DFT results

We ran a mean-field microkinetic model on r2SCAN+rVV10//rev-vdW-DF2 (worse than guessing on published processes) on thermal ALD of Rh on Rh(211) from [RhCl(CO)2]2, then O3, then H2 (doses: 10 Pa for 2 s then 100 Pa for 10 s then 100 Pa for 10 s, with 5 s purges) (remark: this model missed its lab check; every site acts as a step edge in the model; the model has no sink for the precursor's carbon, so any that stays limits growth; the slab's lower magnetic state isn't used) and found that its minimum ALD-window substrate temperature (50–400 °C scanned) is 50 °C. When the three-step Ir(MeCp)(COD)/O₂/NH₃ process for thermal ALD of Ir on Ir(111) (doses: 10 Pa for 2 s then 100 Pa for 10 s then 100 Pa for 10 s, with 5 s purges, cod: 1,5-cyclooctadiene) is calculated with a mean-field microkinetic model on rev-vdW-DF2 (worse than guessing on published processes) (remark: this model missed its lab check; the model has no sink for the precursor's carbon, so any that stays limits growth; rests on which adsorbates are assumed to crowd each other; the precursor may go on decomposing, so the real window may end far lower; the film may be impure), the minimum ALD-window substrate temperature (50–400 °C scanned) is 300 °C. We ran a mean-field microkinetic model on optB88-vdW//rev-vdW-DF2 (worse than guessing on published processes) on thermal ALD of Ru on Ru(0001) from Ru(dmpd)2, then O3, then H2 (doses: 10 Pa for 2 s then 100 Pa for 10 s then 100 Pa for 10 s, with 5 s purges, dmpd: 2,4-dimethylpentadienyl) (remark: this model missed its lab check; the model has no sink for the precursor's carbon, so any that stays limits growth) and found that its minimum ALD-window substrate temperature (50–400 °C scanned) is 225 °C.